Calculated properties

N4Na2WZr (space group No. 82) was studied in QSGW with the vertex, where its band gap by QSGW with the vertex equals 4.19 eV and its least direct gap by QSGW with the vertex equals 4.25 eV. Within QSGW with the vertex, ordered Cs0.5Rb0.5Cl (space group No. 123) is found to have a band gap by QSGW with the vertex of 8.58 eV and a least direct gap by QSGW with the vertex of 8.58 eV. Within QSGW with the vertex, chalcopyrite CuGaTe2 (space group No. 122) is found to have a band gap by QSGW with the vertex of 1.61 eV and a least direct gap by QSGW with the vertex of 1.61 eV. Measurements on it find a band gap of 1.23 eV (chalcopyrite). Within QSGW with the vertex, LiNa2O4P (space group No. 7) is found to have a band gap by QSGW with the vertex of 9.76 eV and a least direct gap by QSGW with the vertex of 9.87 eV.